the gas-phase dissociative electron attachment e⁻ + AlMe2(NEtMe) → AlMe2 + NEtMe⁻
functional: CCSD(T)//ωB97X-D3(BJ)
remark: not checked against measurements
thermochemical reaction threshold ΔE(0 K): 3.50 eV

the gas-phase ion-pair formation e⁻ + Mo(SiH3)F5 → MoF5⁻ + SiH3⁺ + e⁻
functional: PBE0-D3(BJ)//ωB97X-D3(BJ)
remark: not checked against measurements
thermochemical reaction threshold ΔE(0 K): 5.95 eV

the gas-phase ion-pair formation e⁻ + GeEt2 → GeEt⁺ + C2H5⁻ + e⁻
functional: B2GP-PLYP-D3(BJ)//ωB97X-D3(BJ)
remark: not checked against measurements
thermochemical reaction threshold ΔE(0 K): 9.68 eV

the gas-phase dissociative ionization e⁻ + ScH(vinyl)2 → ScH(vinyl) + C2H3⁺ + 2 e⁻
functional: r2SCAN-D4//ωB97X-D3(BJ)
remark: not checked against measurements
thermochemical reaction threshold ΔE(0 K): 12.20 eV

gas-phase ion-pair formation e⁻ + SnMe2 → SnMe⁺ + CH3⁻ + e⁻
functional: CCSD(T)//ωB97X-D3(BJ)
remark: not checked against measurements
thermochemical reaction threshold ΔE(0 K): 9.09 eV

gas-phase dissociative ionization e⁻ + SiH(vinyl) → SiH + C2H3⁺ + 2 e⁻
functional: CCSD(T)//ωB97X-D3(BJ)
remark: not checked against measurements
thermochemical reaction threshold ΔE(0 K): 12.22 eV

gas-phase dissociative electron attachment e⁻ + SnCpMe3 → SnMe3⁻ + Cp
functional: r2SCAN-D4//ωB97X-D3(BJ)
remark: not checked against measurements
thermochemical reaction threshold ΔE(0 K): 0.74 eV

gas-phase dissociative ionization e⁻ + AlMe3(NH3) → AlMe2(NH3)⁺ + CH3 + 2 e⁻
functional: B2GP-PLYP-D3(BJ)//ωB97X-D3(BJ)
remark: not checked against measurements
thermochemical reaction threshold ΔE(0 K): 8.45 eV

the gas-phase dissociative electron attachment e⁻ + RuO2Cl2 → RuO2Cl + Cl⁻
functional: PBE0-D3(BJ)//ωB97X-D3(BJ)
remark: not checked against measurements
thermochemical reaction threshold ΔE(0 K): -1.16 eV

the gas-phase dissociative electron attachment e⁻ + GaMe2(iPr) → GaMe2⁻ + iPr
functional: ωB97M-V//ωB97X-D3(BJ)
remark: not checked against measurements
thermochemical reaction threshold ΔE(0 K): 1.83 eV

the gas-phase ion-pair formation e⁻ + AlH2(NEt2) → AlH2⁻ + NEt2⁺ (rearranged) + e⁻
functional: B2GP-PLYP-D3(BJ)//ωB97X-D3(BJ)
remark: not checked against measurements
thermochemical reaction threshold ΔE(0 K): 8.16 eV

gas-phase dissociative electron attachment e⁻ + RhCp(NMe3) → Rh(NMe3)⁻ + Cp
functional: r2SCAN-D4//ωB97X-D3(BJ)
remark: not checked against measurements
thermochemical reaction threshold ΔE(0 K): 3.21 eV